gas-phase dissociative electron attachment e⁻ + AsEt3 → AsEt2⁻ + C2H5; CCSD(T)//ωB97X-D3(BJ) (remark: not checked against measurements); thermochemical threshold energy at 0 K 1.78 eV
SiF2 on α-quartz SiO2(0001) with 9.7 geminal silanols per nm², coverage 0.70 × 10¹⁴ cm⁻², molecular state; RPBE-D3//r²SCAN+rVV10 (remark: the same calculation in r2SCAN+rVV10 missed its lab check); adsorption energy (negative if bound) -0.36 eV
amorphous In-Ga-Zn oxide (In:Ga:Zn = 2:1:1), In atom (bonded to 5 O; to 6 O without the defect; 2.14 Å from the defect) at an O vacancy (charge 0; the missing O was bonded to 3 In and 1 Zn; nearest metals Zn at 1.8 Å, In at 1.9 Å, In at 2.1 Å, In at 2.2 Å and In at 3.6 Å); r2SCAN meta-GGA (remark: not checked against measurements; a learned potential made the glass; includes a lasting rearrangement of the glass; with the core hole its sign may differ); initial-state In 1s binding-energy shift (relative to its element's mean in the defect-free film) 0.51 eV; initial-state In 1s binding-energy shift (relative to the same atom without the defect) 0.36 eV
ClF3 adsorbate on non-crystalline InGaZnO4 with an areal density of 6.9 OH groups per nm², coverage 0.86 × 10¹⁴ cm⁻², molecular state; RPBE-D3//r²SCAN+rVV10 (remark: not checked against measurements; one small patch, and a learned potential made the glass; the surface is metastable, as it has a lower form; at best metastable, as a reacted form is lower in r2SCAN+rVV10); adsorption energy (negative if bound) -0.90 eV
perovskite SrTiO3 with 2 Ca for Sr in 8 formula units, one quasi-random cell, stress-free, space group Pmm2, pseudocubic axes a ≤ b ≤ c, single domain at 0 K and fixed strain; r²SCAN+rVV10 with PBEsol's Born charges and ε∞ (remark: this method missed its lab check; the perovskite cell's tilts and polarity may come from its cation order; a very soft mode makes the permittivity uncertain along one axis; the cell is polar, so this may be a frozen ferroelectric's response; omits the quantum motion that keeps real SrTiO3 non-polar); mean static permittivity 425; static permittivity along a 630; static permittivity along b 530; static permittivity along c 120
amorphous In-Ga-Zn oxide (In:Ga:Zn = 4:2:3), O atom (bonded to 2 Ga and 1 Zn; 2.91 Å from the defect) at interstitial H (charge -1; as a hydroxyl; nearest metals Zn at 2.5 Å, Zn at 2.5 Å, In at 2.6 Å, In at 2.9 Å and In at 3.0 Å); LAK on r²SCAN geometries (remark: such values missed their lab check; a learned potential made the glass; it may ionize in a larger cell; metals trap two of the electrons, and in HSE06 such forms are almost never as stable as charge +1); quadrupole coupling C_Q of ¹⁷O 5.17 MHz
Ge(001)-(2×1):Cl, neutral As atom on Ge's site, lateral cell area of 1.28 nm²; HSE06-D3(BJ)//r²SCAN+rVV10 (remark: r2SCAN+rVV10 missed its lab check; its electronic state is in doubt); segregation energy from the ninth atomic layer to the sixth atomic layer (negative if favourable) -0.02 eV; segregation energy from the ninth atomic layer to the top atomic layer, with that site's Cl gone to the gas as ½ Cl2 (negative if favourable) 0.37 eV
HBr/graphene (freestanding), coverage 0.77 × 10¹⁴ cm⁻², molecular state; r²SCAN+rVV10; shortest nonbonded distance from adsorbate H to surface C 2.46 Å; largest change in Br-H bond length on adsorption 0.006 Å
a-C:H with a hydrogen content of 36 at.% (simulation cell C96H54), one HCl molecule, deepest energy well in a single cell, centered 2.35 Å from the closest atom of the undisturbed matrix, with a closest H–H contact of 2.25 Å; rev-vdW-DF2 on r²SCAN+rVV10 geometries (remark: not checked against measurements; the glass is a bond-switching model; for the intact gas, which may also react with the glass); solution energy (from the free gas, negative if bound) -0.25 eV
amorphous Ga2O3, O atom (bonded to 3 Ga; 2.93 Å from the defect) at interstitial H (charge -1; as a hydroxyl; nearest metals Ga at 2.6 Å, Ga at 2.6 Å, Ga at 2.8 Å, Ga at 2.9 Å and Ga at 3.1 Å); r2SCAN meta-GGA (remark: such values missed their lab check; a learned potential made the glass; metals trap two of the electrons, and in HSE06 such forms are almost never as stable as charge +1; includes a lasting rearrangement of the glass); quadrupole coupling C_Q of ¹⁷O 5.98 MHz; field-gradient asymmetry η 0.29
gas-phase reaction e + Si(O)H(OH) → SiO(OH) + H⁺ + 2e; r²SCAN-D4//ωB97X-D3(BJ) (remark: not checked against measurements); thermochemical threshold energy at 0 K 17.16 eV
Ta impurity at the hcp Ru (11-22)[1-100] symmetric tilt GB, dopant on Ru site, 1.06 dopant atoms/nm²; LAK + Landauer transport (remark: the same calculation in r2SCAN missed its lab check on pure metals' clean boundaries; may not be converged); specific resistance added to the clean boundary's 0.064 fΩ m²; specific resistance 0.458 fΩ m²; mean electron reflection probability 43.6 %; Landauer conductance per area 0.9513 ×10¹⁵ S/m²
bare (0001) face of alpha-phase Al2O3, reaction Al* + HfCl4(g) → [1 Hf in Al's place, with 1 Cl adsorbed]* + AlCl3(g) at a top Al atom (originally bonded to 3 O), A = 1.37 nm² per surface cell; r²SCAN+rVV10 (remark: not checked against measurements); reaction energy of the conversion -0.45 eV
gaseous ZrCpMe3, name: (cyclopentadienyl)trimethylzirconium; ωB97M-V//ωB97X-D3(BJ) (remark: not checked against measurements); vertical ionization energy 9.00 eV; adiabatic ionization energy 8.21 eV; adiabatic electron affinity 0.09 eV; anion vertical detachment energy 0.62 eV
elementary step Al(N(CH3)2)2(Me-amd)* → Al(N(CH3)2)(Me-amd)* + N(CH3)2* over RhAl(110) with mixed Al/Rh termination, Me-amd: N,N'-dimethylacetamidinate; harmonic transition-state theory on optB88-vdW//rev-vdW-DF2 (remark: the same calculation in rev-vdW-DF2 missed its lab check on barriers; the barrier may be far too high, as the path may not begin at the reactant's lowest pose); log10 of the forward rate constant in s⁻¹ (200 °C) 4.4; log10 of the forward rate constant in s⁻¹ (300 °C) 6.1; log10 of the forward rate constant in s⁻¹ (400 °C) 7.3; log10 of the backward rate constant in s⁻¹ (300 °C, per site at unit coverages) 1.7; log10 of the reaction probability per collision from the gas (300 °C) 0.0
Ti2N [#136], interstitial Pt (Pt_i) diffusion; PBEsol on r²SCAN geometries (remark: not checked against measurements); migration barrier (along [001]) 0.58 eV; migration barrier (in all three dimensions) 2.23 eV; solution energy at the highest saddle (against bulk Pt) 4.29 eV
Bi single atom on pristine 1H-phase MoS2 monolayer, free-standing; r²SCAN+rVV10 (remark: not checked against measurements; assumes that the spin changes freely); barrier to pass through the sheet from where it lands 7.66 eV
La/Mo co-doped orthorhombic Pbcn HfO2 with 6.25% La and 3.12% Mo on the cation sites, stress-free, Hf29La2MoO64 SQS supercell, one configuration; r²SCAN+rVV10; volume per cation site 36.41 Å³
wurtzite AlN [#186], P_Al, lowest-energy structure taken separately for each charge; r2SCAN meta-GGA (remark: not checked against measurements); transition level above valence band (0/-2) 4.11 eV; pressure coefficient of the transition level's height above the valence band (0/-2) 24 meV/GPa; pressure coefficient of the transition level's depth below the conduction band (0/-2) 18 meV/GPa
otherwise H-saturated 4H-SiC(11-20), reaction PH3(g) → PH2* + H* (dissociative adsorption; PH2 goes to the Si atom and H to the C atom) at two bonded surface atoms (bare Si and bare C), lateral cell area of 1.07 nm²; rev-vdW-DF2//r²SCAN+rVV10 (remark: r2SCAN+rVV10 missed its lab check on barriers); activation barrier (from the adsorbed state) 0.54 eV; transition-state energy (relative to the separated reactants) -0.25 eV; reverse barrier 2.62 eV
Al3Hf [#139], site-exchange disorder, D022 phase, LRO parameter η = 0.75, with 1 fully ordered and 0 fully disordered, no thermal vibrations, isotropic average; LDA + Kubo-Greenwood on PBEsol geometries (remark: not checked against measurements; spin-orbit coupling, which is left out, would probably raise it); residual resistivity 134 μΩ cm
the gas-phase dissociative electron attachment e⁻ + IrHF3 → IrHF2 + F⁻; PBE0-D3(BJ)//ωB97X-D3(BJ) (remark: not checked against measurements); thermochemical threshold energy at 0 K -0.42 eV
unsupported (110) nanosheet comprising 8 cationic layers of m-ZrO2 (P21/c), NH3 adsorbed on both faces, 1 per 39 Å² on each; r²SCAN+rVV10 (remark: not checked against measurements); mean bond length in cation layer 1 (counted from the surface, mean of both faces) 2.098 Å; mean bond length in cation layer 2 (counted from the surface, mean of both faces) 2.139 Å; mean bond length in cation layer 3 (counted from the surface, mean of both faces) 2.135 Å; mean bond length in cation layer 4 (counted from the surface, mean of both faces) 2.141 Å
gas-phase reaction e + Os(OH) → OH⁺ + Os + 2e; B2GP-PLYP-D3(BJ)//ωB97X-D3(BJ) (remark: not checked against measurements; includes a large, rough spin-orbit shift); thermochemical threshold energy at 0 K 16.56 eV
zinc blende SiGe, Ga_Si-H_i associate, chemically ordered alloy, most stable configuration at every charge state; HSE06 hybrid DFT (remark: the pair may not be bound; a charge isn't stable at this strain; not checked against measurements); change in formation energy at -2% biaxial strain in the (001) plane in the most favourable orientation (charge -2, Fermi level at the valence band top) -132 meV; change in formation energy at +2% biaxial strain in the (001) plane in the most favourable orientation (charge -2, Fermi level at the valence band top) -452 meV; change in formation energy at +1% strain under uniaxial stress along [110] in the most favourable orientation (charge -2, Fermi level at the valence band top) -113 meV
perovskite-structured LaAlO3, (001) film at +1% biaxial strain, space group Imma, pseudocubic axes a ≤ b; r²SCAN+rVV10 (remark: this method missed its lab check; r2SCAN+rVV10 missed a lab check of how strain shifts anatase's soft mode); soft-mode frequency along a 163 cm-1; soft-mode frequency along b 163 cm-1; soft-mode frequency along c 176 cm-1; soft-mode share of the ionic permittivity along a 0.44; soft-mode share of the ionic permittivity along b 0.44; soft-mode share of the ionic permittivity along c 0.79
dissociation of adsorbed CCCHCHCHO into adsorbed CHCHCHCC and O on Cu(111); harmonic transition-state theory on optB88-vdW//rev-vdW-DF2 (remark: the same calculation in rev-vdW-DF2 missed its lab check on barriers); log10 of the forward rate constant in s⁻¹ (200 °C) -4.1; log10 of the forward rate constant in s⁻¹ (300 °C) -1.3; log10 of the forward rate constant in s⁻¹ (400 °C) 0.7; log10 of the backward rate constant in s⁻¹ (300 °C, per site at unit coverages) 5.1
an O vacancy with added N near the interface of amorphous Al2O3 on amorphous InGaZnO4, 2.0 Å into the amorphous Al2O3 from interface 2; HSE06 hybrid DFT (remark: one site in one model; its depth differs with its charge; this method missed its lab check); isotropic N-14 hyperfine coupling of the atom with the most spin (charge state +3) 34.1 MHz
dissociative electron attachment to gas-phase HfCl(NH2) forming NH2⁻ and HfCl; ωB97M-V//ωB97X-D3(BJ) (remark: not checked against measurements; the spin-orbit correction may lower a closed shell slightly too much); thermochemical threshold energy at 0 K 3.87 eV
ytterbium-doped Hf0.5Zr0.5O2 in the polar Pca2_1 phase, Yb on 18.8% of cation sites with compensating V_O on 4.69% of O sites, fully relaxed, one Hf13Zr13Yb6O61 special quasirandom structure (SQS), single-domain, x_1 along the long axis and x_3 along P, with P referenced to fluorite; DFT (PBEsol) (remark: not checked against measurements; the polar phase is strongly distorted); elastic constant C11 342 GPa; elastic constant C22 374 GPa; elastic constant C33 374 GPa; elastic constant C23 132 GPa; elastic constant C13 117 GPa; elastic constant C12 135 GPa
Si [#227], Si recoil, E_PKA = 20.6 eV, one run, T = 0 K, 144 atoms, CN = 4 (Si), initial velocity along [-0.17 -0.23 1], 39° off the PKA→bonded neighbor vector, impact parameter b = 1.5 Å to Si 1.8 Å ahead; r2SCAN meta-GGA (remark: not checked against measurements); potential energy over the perfect crystal's (at the trajectory's highest frame) 17.63 eV
unsupported 6-cation-layer HfO2 (001) slab cleaved from the centrosymmetric orthorhombic Pbcn phase, Miller indices referred to a 4.9 × 5.7 × 5.2 Å cell, 1 H2O adsorbed per 28 Å² surface cell on each side; r²SCAN+rVV10 (remark: not checked against measurements); effective coordination number in cation layer 1 (counted from the surface, mean of both faces) 5.3; effective coordination number in cation layer 2 (counted from the surface, mean of both faces) 5.9; effective coordination number in cation layer 3 (counted from the surface, mean of both faces) 5.9